First-principles data

r2SCAN meta-GGA run on monoclinic Ag2 Ga2 S3 Se1 (C2), (11-1) slab finished: specific surface energy = 0.43 J m-2
r2SCAN meta-GGA run on cubic perovskite barium ruthenium trioxide finished: shear modulus of elasticity = 100 GPa, E-modulus = 252 GPa
r2SCAN meta-GGA run on triclinic Ba5 Nb3 O17 Rb3 Ti1 (P1) finished: shear modulus of elasticity = 24 GPa, E-modulus = 62 GPa
r2SCAN meta-GGA run on Ho2ScOsB8 (Pmc21), (010) surface finished: specific surface energy = 2.41 J m-2
r2SCAN+rVV10 run on YAlSiTe (P-3m1), (0001) surface finished: E_vac − EF = 5.74 eV
r2SCAN meta-GGA run on orthorhombic Ac1 Ge1 In1 (Cmcm), (131) slab (remark: perhaps lowered by a distortion) finished: specific surface energy = 0.50 J m-2
r2SCAN meta-GGA run on tetragonal As1 Ba2 La3 S2 Se2 (I4/mmm) finished: calculated density = 5.42 g/cm^3, atomization energy per atom = 5.22 eV/atom, DOS at the Fermi level = 0.342 per eV per atom
r2SCAN meta-GGA run on monoclinic Ba4 F23 Nb3 (Cc), (021) slab (remark: perhaps lowered by a distortion) finished: specific surface energy = 0.40 J m-2
HSE06+D3 run on SrLaAsTe (R3m) finished: net magnetization = 0.00 Bohr magnetons per atom
r2SCAN meta-GGA run on tetragonal Ba2 La1 Nb2 O12 Ru2 Sr1 (P42/nnm), (100) slab finished: specific surface energy = 1.31 J m-2
r2SCAN+rVV10 run on TlF (P4/nmm) finished: computed Eg^dir = 3.28 eV
HSE06 hybrid DFT run on tetragonal Ca1 Mn2 Na2 O12 Si1 V2 (I41/acd) finished: computed band gap Eg = 2.71 eV
r2SCAN meta-GGA run on SnGe2O6 (P42/mnm) finished: mean atomic volume = 10.2 A^3/atom
r2SCAN+rVV10 run on trigonal Cl6 Mg1 Zn2 (P-31m), (10-11) slab finished: specific surface energy = 0.27 J m-2
HSE06 hybrid DFT run on trigonal Be2 I5 Rb1 (P31m) finished: computed Eg^dir = 4.71 eV
r2SCAN meta-GGA run on tetragonal Mg2 O3 Zn1 (I4/mmm) finished: computed band gap Eg = 3.16 eV
r2SCAN0 run on triclinic Al5 Er6 Mn1 O18 (P-1) finished: enthalpy of formation = -3.65 eV/atom
r2SCAN+rVV10 run on hexagonal Cs1 Mo3 S2 Se6 Ta1 (P-6m2), neutral Se-site vacancy finished: change in total cell magnetization due to one vacancy = 0.00 μ_B
HSEsol run on trigonal As8 Sn2 Sr4 Th3 (P-3m1) finished: calculated density = 6.53 g/cm^3, energy above the convex hull of competing phases = 12 meV/atom
r2SCAN meta-GGA run on triclinic Cu1 N16 Na15 O16 Si16 (P1) finished: calculated density = 3.01 g/cm^3, energy above the convex hull of competing phases = 28 meV/atom
r2SCAN meta-GGA run on KGdCu8Mg2Si4Te4Se12 (Pm) finished: mean atomic volume = 23.6 A^3/atom
r2SCAN meta-GGA run on tetragonal Ca1 Rh1 Si1 (P4/nmm) finished: net magnetization = 0.00 Bohr magnetons per atom
r2SCAN+rVV10 run on trigonal Cs1 Sc3 Te4 (P-3m1) finished: surface energy γ of the lowest-energy face in its most stable termination = 0.44 J m-2, Φ (lowest-energy face, lowest-energy termination) = 1.89 eV
HSE06 hybrid DFT run on monoclinic Cu2 Hg1 Se1 Si1 Te3 (Cm) finished: computed band gap Eg = 0.71 eV
r2SCAN meta-GGA run on orthorhombic Ag1 Cu2 P1 S4 (Pmn21) finished: shear modulus of elasticity = 28 GPa, E-modulus = 75 GPa
HSE06 hybrid DFT run on LiTlBaMg(PO4)2(SO4) (P-3) finished: computed band gap Eg = 3.58 eV
r2SCAN+rVV10 run on triclinic As4 H2 S5 (P-1), no spin finished: calculated density = 3.06 g/cm^3, atomization energy per atom = 3.09 eV/atom
a fit to the RPA's screening (on r2SCAN's bands) run on orthorhombic Ga11 In12 P23 Sn2 (Pmm2) finished: screening wavenumber = 1.20 Å⁻¹
r2SCAN meta-GGA run on tetragonal Be4 N4 Zr1 (I422) finished: calculated density = 3.76 g/cm^3, atomization energy per atom = 5.41 eV/atom
HSE06 hybrid DFT run on tetragonal palladium monoselenide (P42/m) finished: computed band gap Eg = 0.28 eV; vs experiment: band gap 0.2 eV (thermal gap)
r2SCAN meta-GGA run on Hf4AgHg2N2 (P2/m) finished: enthalpy of formation = -0.91 eV/atom
r2SCAN meta-GGA run on triclinic Ge1 O47 Zr24 (P1), (001) slab finished: specific surface energy = 1.10 J m-2